{"compound": "trigonal Fe₃Co₄Ni₃", "space_group": "P3m1", "method": "HSEsol", "theoretical bandgap energy [eV]": 0.00}
{"compound": "tetragonal TaRuFe₂", "space_group": "P4/mmm", "method": "revTPSS", "theoretical bandgap energy [eV]": 0.00}
{"compound": "Ta2Se5", "space_group": "C2/c", "method": "DFT (r2SCAN)", "theoretical bandgap energy [eV]": 0.21}
{"compound": "hexagonal Mg₄IrAuIn₂", "space_group": "P6̄m2", "method": "hybrid DFT (HSE06)", "theoretical bandgap energy [eV]": 0.00}
{"compound": "trigonal BaCa₂CdSi₂O₈", "space_group": "P3̄m1", "method": "DD-PBE0", "theoretical bandgap energy [eV]": 6.75}
{"compound": "monoclinic FeCoPd₄Ni₁₀", "space_group": "C2/m", "system": "+0.5% uniaxial strain parallel to [010]", "method": "DFT (r2SCAN)", "theoretical bandgap energy [eV]": 0.00}
{"compound": "orthorhombic W₂Ru₅Ir", "space_group": "Amm2", "method": "DFT (r2SCAN)", "theoretical bandgap energy [eV]": 0.00}
{"compound": "orthorhombic Mg₂SbP₃", "space_group": "Cmc2₁", "method": "evGW@r2SCAN", "theoretical bandgap energy [eV]": 1.97}
{"compound": "Pt2Pd2GeSi3", "space_group": "Pm", "method": "LAK", "theoretical bandgap energy [eV]": 0.00}
{"compound": "orthorhombic Sr₂Cu₃O₅", "space_group": "Cmmm", "system": "+2% (010) biaxial strain", "method": "DFT (r2SCAN)", "theoretical bandgap energy [eV]": 0.00}
{"compound": "monoclinic SrMnCl₄", "space_group": "P2/m", "system": "moments aligned ↑↑↓", "method": "DD-r2SCANH", "theoretical bandgap energy [eV]": 6.80}
{"compound": "hexagonal Ga₄SiC₄", "space_group": "P6₃mc", "system": "-0.75% (0001) biaxial strain", "method": "DFT (r2SCAN)", "theoretical bandgap energy [eV]": 1.02}